r2SCAN on HSE06 geometries run on alpha-aluminum(III) oxide (R-3c), interstitial Mo atom, charge +2, spin 1, about S6 symmetry, nucleus: O with 4 Al at 1.81 to 1.98 Å, 4.47 Å from the atom with the most spin, mean of 6 alike (remark: in a test radical the isotropic part was over 25% off the all-electron value) finished: isotropic ¹⁷O HFCC = -0.30 MHz, anisotropic ¹⁷O hyperfine coupling constant b (A∥ = a + 2b) = -0.17 MHz